Simulation summary

| Compound | Case | Theory | Remark | C_Q(⁶⁷Zn) [MHz] |
|---|---|---|---|---|
| low-density amorphous InGaZnO4 (5.24 g/cm³) | Zn atom (bonded to 3 O; to 4 O without the defect; 1.85 Å from the defect) at an O vacancy (charge 0; the missing O was bonded to 2 In and 2 Zn; nearest metals In at 1.7 Å, Zn at 1.9 Å, In at 2.1 Å, Zn at 2.1 Å and Ga at 3.4 Å) | HSE06 on r²SCAN geometries | such values missed their lab check; a learned potential made the glass | 25.7 |